Computed values

Calculations on ZnSnO2 (#187) with DFT-LDA yield a N(E) within ~0.2 eV of EF of 0.201 states/eV per atom and an average electron speed at the Fermi level of 5.171 10⁵ m/s.

With GGA-PBEsol, we obtain for Ag7Pd (#25) an a of 2.851 Å, a b of 4.676 Å, a lattice constant c of 9.832 Å, a theoretical density of 10.92 g/cm3 and a mean nearest-neighbor separation of 2.820 Å.

Calculations on tetragonal tungsten monoboride (+1.6% biaxial strain in the (001) plane) with r²SCAN yield a strain perpendicular to the (001) plane of -1.171 %.

Calculations on AlNiBi2O6 (#146) with PET-OMat-S (machine-learned potential) (remark: without LO-TO splitting) yield an ω_max(Γ) of 604 cm^-1.